DFT results

Task: estimate the r2SCAN+rVV10 result for Ac2SnI2 [R-3m].
Answer: occupied Sn 5p band center relative to the valence band maximum -0.69 eV, n(I 5p) per atom summed over filled states 5.2 and occupied I 5p band center relative to the valence band maximum -3.48 eV

Task: estimate the r2SCAN+U+rVV10 result for FeTlNaCl5 [C2/c].
Answer: occupied Cl 3p band center relative to the valence band maximum -1.86 eV

Q: What does r2SCAN+rVV10 give for Ra4PbTe5 [I4/mmm]?
A: The occupied Te 5p band center relative to the valence band maximum is -0.86 eV.

Task: estimate the r2SCAN+rVV10 result for HgAg2GeTeS3 [Cm].
Answer: occupied S 3p band center relative to the valence band maximum -3.52 eV

Task: estimate the r2SCAN result for K2Cu2US4 [C2/m].
Answer: occupied U 5f band center relative to the valence band maximum -1.00 eV, n(S 3p) per atom summed over filled states 4.8 and occupied S 3p band center relative to the valence band maximum -3.76 eV

Q: What does r2SCAN+rVV10 give for Na4Ca2SnAs4 [Cc]?
A: The occupied As 4p band center relative to the valence band maximum is -1.57 eV.

Q: What does r2SCAN+rVV10 give for SrTlRbCl6 [P-31c]?
A: The occupied Cl 3p band center relative to the valence band maximum is -0.75 eV.

Q: What does r2SCAN+rVV10 give for CrPSeS3 [C2/m]?
A: The occupied S 3p band center relative to the valence band maximum is -2.91 eV.

Q: What does r2SCAN+rVV10 give for C8H10Cl3PTi [P-1]?
A: The occupied Cl 3p band center relative to the valence band maximum is -2.47 eV.

Q: What does r2SCAN+rVV10 give for In2Ca3Sb4 [Pnnm]?
A: The occupied Sb 5p band center relative to the valence band maximum is -2.36 eV.

Task: estimate the r2SCAN+U result for Rb2NaUBr6 [P21/c].
Answer: occupied Br 4p band center relative to the valence band maximum -3.28 eV

Q: What does r2SCAN+rVV10 give for GeTeCl [P-1]?
A: The occupied Te 5p band center relative to the valence band maximum is -3.09 eV, the n(Cl 3p) per atom summed over filled states is 5.4 and the occupied Cl 3p band center relative to the valence band maximum is -3.87 eV.

Q: What does r2SCAN+rVV10 give for IrInSe3 [C2]?
A: The occupied Se 4p band center relative to the valence band maximum is -3.19 eV.

Q: What does r2SCAN+rVV10 give for SmAsTe [Pnma]?
A: The occupied Te 5s band center relative to the valence band maximum is -11.14 eV, the n(Te 5p) per atom summed over filled states is 4.4 and the occupied Te 5p band center relative to the valence band maximum is -2.67 eV.

Q: What does r2SCAN+rVV10 give for Ba2NpSe2S2 [I4/mmm]?
A: The occupied Se 4p band center relative to the valence band maximum is -1.47 eV, the n(S 3p) per atom summed over filled states is 4.7 and the occupied S 3p band center relative to the valence band maximum is -2.70 eV.

Q: What does r2SCAN+rVV10 give for As2Se2Cl [P-1]?
A: The occupied Cl 3p band center relative to the valence band maximum is -3.13 eV.

Task: estimate the r2SCAN+rVV10 result for BaCeCuTeS2 [Cmcm].
Answer: occupied Cu 3d band center relative to the valence band maximum -2.65 eV, n(Te 5s) per atom summed over filled states 1.7, occupied Te 5s band center relative to the valence band maximum -11.41 eV, n(Te 5p) per atom summed over filled states 4.9, occupied Te 5p band center relative to the valence band maximum -3.03 eV and n(S 3p) per atom summed over filled states 4.9

Q: What does r2SCAN+rVV10 give for Cs6Dy21S34Cl [C2/m]?
A: The occupied Cl 3p band center relative to the valence band maximum is -1.89 eV.

Task: estimate the r2SCAN+rVV10 result for NpCa2K3Se6 [C2/m].
Answer: occupied Se 4p band center relative to the valence band maximum -1.36 eV

Q: What does r2SCAN give for CaCu2GeSe4 [I-42m]?
A: The occupied Se 4p band center relative to the valence band maximum is -3.35 eV.

Task: estimate the r2SCAN+rVV10 result for In2Ca5As6 [Pbam].
Answer: occupied As 4p band center relative to the valence band maximum -2.24 eV

Q: What does r2SCAN+rVV10 give for PuCsGeSe4 [P-1]?
A: The occupied Ge 4s band center relative to the valence band maximum is -9.91 eV, the n(Ge 4p) per atom summed over filled states is 2.3, the n(Se 4p) per atom summed over filled states is 4.5 and the occupied Se 4p band center relative to the valence band maximum is -2.45 eV.

Q: What does r2SCAN+U give for NpCa2RbBr8 [P2/m]?
A: The occupied Br 4p band center relative to the valence band maximum is -2.16 eV.

Task: estimate the r2SCAN+rVV10 result for Ag2KIBr8 [P-1].
Answer: occupied Br 4p band center relative to the valence band maximum -2.10 eV

Q: What does r2SCAN+rVV10 give for PaCa2Rb3Se6 [C2/m]?
A: The occupied Se 4p band center relative to the valence band maximum is -1.01 eV.

Q: What does r2SCAN+rVV10 give for Ba3GeAs4 [Pnma]?
A: The occupied As 4s band center relative to the valence band maximum is -9.80 eV, the n(As 4p) per atom summed over filled states is 4.2 and the occupied As 4p band center relative to the valence band maximum is -1.73 eV.

Task: estimate the r2SCAN result for AgAlCr4S8 [F-43m].
Answer: occupied S 3p band center relative to the valence band maximum -3.09 eV

Q: What does r2SCAN+U+rVV10 give for MoTl3Br7 [Cm]?
A: The occupied Br 4p band center relative to the valence band maximum is -2.54 eV.

Q: What does r2SCAN+rVV10 give for RbCaLaCl6 [P-31c]?
A: The occupied Cl 3p band center relative to the valence band maximum is -0.75 eV.

Q: What does r2SCAN+rVV10 give for GaHg3AsSCl4 [P6_3mc]?
A: The occupied As 4s band center relative to the valence band maximum is -9.45 eV, the n(As 4p) per atom summed over filled states is 3.7, the occupied As 4p band center relative to the valence band maximum is -1.45 eV, the n(S 3p) per atom summed over filled states is 4.8, the occupied S 3p band center relative to the valence band maximum is -2.39 eV and the n(Cl 3p) per atom summed over filled states is 5.5.

Task: estimate the r2SCAN+rVV10 result for PbRb3Cl5 [Pnma].
Answer: occupied Cl 3p band center relative to the valence band maximum -1.10 eV

Task: estimate the r2SCAN+rVV10 result for Ga2Te2S [Cc].
Answer: occupied Te 5p band center relative to the valence band maximum -2.35 eV, n(S 3p) per atom summed over filled states 4.6 and occupied S 3p band center relative to the valence band maximum -2.29 eV